Calculated properties

a NbMo4(100) slab (#87) (t_film = 7.1 Å) was studied in PET-OMat-S (machine-learned potential), where its surface energy equals 2.95 J/m2. The (100) surface of LaRhNiP2 (P4/nmm) (10.2 Å film) was studied in PET-OMat-S (machine-learned potential), where its surface energy equals 1.02 J/m2. Within DFT-PBEsol, a WCoNi2Si5(11-20) slab (#156) (t_film = 3.7 Å) is found to have a surface energy of 1.93 J/m2. The (010) surface of TiMn2Pt3 (Cmmm) (5.9 Å film) was studied in SevenNet-0 (machine-learned potential) (remark: not the ground state), where its surface energy equals 1.44 J/m2. Within hybrid DFT (HSE06), a B19 VPt(001) slab (#51) (t_film = 9.5 Å) (remark: doubtful: it includes the strain energy of another functional's geometry) is found to have a surface energy of 2.16 J/m2. an In2AlN2P(010) slab (#44) (t_film = 5.0 Å) was studied in DFT (LDA) (remark: doubtful: it includes the strain energy of another functional's geometry), where its surface energy equals 0.52 J/m2. Within PET-OMat-S (machine-learned potential), a HgIn2PbCl4(010) slab (#12) (t_film = 10.8 Å) is found to have a surface energy of 0.14 J/m2. a Co2Ag3Cu(11-20) slab (#156) (t_film = 6.7 Å) was studied in hybrid DFT (HSE06) (remark: doubtful: it includes the strain energy of another functional's geometry), where its surface energy equals 0.77 J/m2. Within BEEF-vdW, a Cs2Ga3(101) slab (#139) (t_film = 5.8 Å) (remark: doubtful: it includes the strain energy of another functional's geometry) is found to have a surface energy of 0.09 J/m2. an InAl4PSb4(100) slab (#82) (t_film = 4.8 Å) was studied in WC (remark: doubtful: it includes the strain energy of another functional's geometry), where its surface energy equals 0.91 J/m2. The (10-10) surface of KRhSe2 (P-3m1) (9.9 Å film) was studied in hybrid DFT (HSE06), where its surface energy equals 0.49 J/m2. The (110) surface of V3Mo (Fm-3m) (8.5 Å film) was studied in hybrid DFT (HSE06) (remark: doubtful: it includes the strain energy of another functional's geometry), where its surface energy equals 2.72 J/m2. Within PET-OMat-S (machine-learned potential), a Sc8Te(10-10) slab (#189) (t_film = 21.7 Å) is found to have a surface energy of 1.19 J/m2. a ZnSe(001) slab (#59) (t_film = 8.0 Å) was studied in PET-OMAD-S (machine-learned potential), where its surface energy equals 1.05 J/m2. When ZnSe (F-43m) is measured, the surface energy is 0.6 J/m² ((110) face, fracture energy, fracture experiments). Within DFT (r2SCAN), a BaMnP(100) slab (#129) (t_film = 3.8 Å) (remark: doubtful: it includes the strain energy of another functional's geometry) is found to have a surface energy of 0.89 J/m2. a SrAg2GeSi(100) slab (#107) (t_film = 4.4 Å) was studied in HISS (remark: doubtful: it includes the strain energy of another functional's geometry), where its surface energy equals 0.96 J/m2.